[ωB97X-D3(BJ)] gaseous W(CO)(N2), name: carbonyl(dinitrogen)tungsten (remark: a ground state's spin is unsure): zero point energy (ZPE) = 0.415 eV, lowest vibrational frequency in the harmonic approximation = 44 cm⁻¹, highest normal-mode frequency (harmonic) = 2317 cm⁻¹
[r²SCAN with semicore states] amorphous In-Ga-Zn oxide (In:Ga:Zn = 2:2:1), O atom (bonded to 2 In and 2 Ga at 1.88 to 2.36 Å), defect-free, quenched sample 6 (remark: such values missed their lab check; a learned potential made the glass): electric quadrupole coupling constant C_Q of the O-17 nucleus = -4.00 MHz
[HSE06] cubic diamond (C), N substitutional, charge 0, spin 1/2, about C3v symmetry, nucleus: C with 4 C at 1.53 to 1.54 Å, 3.73 Å from the atom with the most spin, mean of 3 alike: A_iso(¹³C) = 11.8 MHz, ¹³C anisotropic hyperfine parameter b (A∥ = a + 2b) = 1.11 MHz, Voronoi spin population of the atom = 0.009 electrons, net s-electron spin within the atom's projector augmented-wave sphere = 0.002 electrons, net p-electron spin within the atom's projector augmented-wave sphere = 0.004 electrons
[HSE06] adatom of H on free-standing monolayer WS2 (2H) under 4% biaxial tension (remark: a shallow level, mostly set by the cell's size; depends on the cell's size; the same atoms are lower as another defect; such values missed their lab check): ε(1+/0) − Ev = 0.88 eV, Ec − ε(1+/0) = 0.50 eV, (+1/0) transition level referenced to vacuum = -5.01 eV
[PBEsol ΔSCF on r²SCAN+rVV10 geometries] amorphous SiO2 with 4.1 OH groups/nm², C atom (in C3H10N, which has no bond to the surface; bonded to 2 H, N and C) of reacted HNEtMe (turned into C3H10N (with H from the slab, with no bond to the surface)), coverage 0.69 × 10¹⁴ cm⁻² (remark: its lab check passed, but had no case like this; one small patch, and a learned potential made the glass; the surface is metastable, as it has a lower form; other products may be lower): C 1s binding energy (referenced to the vacuum level of the adsorbate-free surface, calibrated to one measured line) = 292.05 eV
[DD-RSH-CAM] 4H-SiC (P6_3mc, #186), substitutional Al impurity at the C site, lattice site of multiplicity 2 and Wyckoff letter b, bonded to 4 Si, bond lengths averaging 1.88 Å (remark: this method missed its lab check): ε(4+/3+) − Ev = 0.50 eV, Ec − ε(4+/3+) = 2.84 eV
[HSE06 on r²SCAN geometries] amorphous In-Ga-Zn-O (In:Ga:Zn = 4:1:1), O atom (bonded to 3 In and 1 Ga; 3.88 Å from the defect) at interstitial H (charge -1; as a hydroxyl; nearest metals Ga at 2.5 Å, In at 2.6 Å, In at 2.7 Å, Ga at 2.8 Å and In at 3.1 Å) (remark: such values missed their lab check; a learned potential made the glass; metals trap two of the electrons, and in HSE06 such forms are almost never as stable as charge +1; includes a lasting rearrangement of the glass): electric quadrupole coupling constant C_Q of the O-17 nucleus = 2.54 MHz
[r²SCAN-D4//ωB97X-D3(BJ)] gas-phase EI fragmentation SnH3 + e⁻ → [SnH2]⁺ (ion–neutral complex) + H + 2e⁻ (remark: not checked against measurements): thermochemical threshold at 0 K = 9.97 eV
[HSE06 on r²SCAN geometries] amorphous Ga-Zn mixed oxide with a molar Ga-to-Zn ratio of 5:1, Ga atom (bonded to 4 O; 3.09 Å from the defect) at an O vacancy (charge +2; the missing O was bonded to 2 Ga and 1 Zn; nearest metals Ga at 2.0 Å, Zn at 2.4 Å, Ga at 2.9 Å, Ga at 3.0 Å and Ga at 3.1 Å) (remark: such values missed their lab check; a learned potential made the glass; includes a lasting rearrangement of the glass): C_Q(⁷¹Ga) = 19.3 MHz
[DD-PBE0 on HSE06 geometries] Si-I, Nb substitutional, charge -1, spin 1, about Td symmetry, nucleus: Nb with 4 Si at 2.50 Å, part of the defect and with the most spin: Voronoi spin population of the atom = 1.301 electrons
[LAK + Landauer transport] fcc Rh Σ5(001) twist GB with O solute, dopant on Rh site, 1.38 dopant atoms/nm² (remark: the same calculation in r2SCAN missed its lab check on pure metals' clean boundaries; the solute changed the boundary's structure; may not be converged): segregation-induced change in GB specific resistance = 0.050 fΩ m², specific resistance (resistance × area) = 0.426 fΩ m², 1 − T̄ (T̄ = mean electron transmission probability) = 50.5 %, Landauer conductance per unit area = 1.187 ×10¹⁵ S/m²
[r²SCAN ΔSCF on HSE06 geometries] SiO2 on the basal planes of 4H-SiC, O atom (bonded to 2 Si at 1.59 to 1.61 Å with an angle of 153°; 4.7 Å into the amorphous SiO2 from the interface at the Si face (0001) of 4H-SiC) in a stack (remark: atoms' shifts narrowly missed their lab check; one small model of the interface): O 1s BE shift (reference: mean peak position inside the amorphous SiO2 film) = -0.24 eV
[ωB97M-V//ωB97X-D3(BJ)] gas-phase reaction RuCp2 + Si(OH)4 → Ru(OSi(OH)3)Cp + CpH, second reactant: a molecular model of a silanol, in a model with no Si-H; surface modeled: silica: Eckart tunneling correction factor for the highest transition state at 100 °C = 1, Eckart tunneling correction factor for the highest transition state at 200 °C = 1, Eckart tunneling correction factor for the highest transition state at 300 °C = 1, Eckart tunneling correction factor for the highest transition state at 400 °C = 1
[PBE0-D3(BJ)] gaseous Ti(NCO)(OMe)3: molecular dipole moment = 5.14 D, highest occupied molecular orbital (HOMO) energy = -7.86 eV, calculated HOMO–LUMO gap = 6.55 eV, zero-point vibrational correction = 364.0 kJ/mol, standard entropy S° at 298 K = 519 J/(mol K), ω of the strongest IR band (harmonic) = 2348 cm⁻¹
[RPBE on r²SCAN geometries] substitutional Hf on the Ta site in amorphous Ru50Ta50, unweighted average over sites (remark: the same calculation in r2SCAN missed its lab check; a learned potential made the glass; only 2 sites gave a value; sites were chosen for an easy hop of the host's atom): vacancy-hop activation energy relative to Ta self-diffusion (migration barrier difference minus binding energy) = -0.44 eV
[rev-vdW-DF2] B_ad on the Al/Rh-terminated (110) facet of RhAl: shortest B-Rh distance (adsorbate B, surface Rh) = 1.93 Å, shortest B-Al distance (adsorbate B, surface Al) = 2.49 Å